Calculations on Sr₁₂Ga₆Sn in Im-3 with r2SCAN yield a number of 4s electrons per gallium atom in filled states of 1.5, a centre of gravity of the occupied Ga 4s states with respect to the Fermi energy of -5.69 eV, a number of 4p electrons per gallium atom in filled states of 3.0, a centre of gravity of the occupied Ga 4p states with respect to the Fermi energy of -1.13 eV, a number of 5s electrons per tin atom in filled states of 1.8 and a centre of gravity of the occupied Sn 5s states with respect to the Fermi energy of -6.52 eV. With r2SCAN, we obtain for Cr₂N in P2/c a number of 3d electrons per chromium atom in filled states of 4.7, a centre of gravity of the occupied Cr 3d states with respect to the Fermi energy of -2.42 eV, a number of 2p electrons per nitrogen atom in filled states of 4.2 and a centre of gravity of the occupied N 2p states with respect to the Fermi energy of -5.60 eV. With r2SCAN, we obtain for UFe₈Al₄ in I4/mmm a number of 6d electrons per uranium atom in filled states of 3.3, a centre of gravity of the occupied U 6d states with respect to the Fermi energy of -2.70 eV, a number of 5f electrons per uranium atom in filled states of 2.9, a centre of gravity of the occupied U 5f states with respect to the Fermi energy of -0.60 eV, a number of 3d electrons per iron atom in filled states of 6.7 and a centre of gravity of the occupied Fe 3d states with respect to the Fermi energy of -2.53 eV. With r²SCAN+rVV10, we obtain for C₁₃H₂₁NO₂S₂ in P2₁ a number of 2p electrons per carbon atom in filled states of 2.9, a barycentre of the filled part of the C 2p band referenced to the valence band edge E_v of -4.64 eV, a number of 1s electrons per hydrogen atom in filled states of 0.7, a barycentre of the filled part of the H 1s band referenced to the valence band edge E_v of -5.02 eV, a number of 2p electrons per oxygen atom in filled states of 4.8 and a barycentre of the filled part of the O 2p band referenced to the valence band edge E_v of -3.17 eV.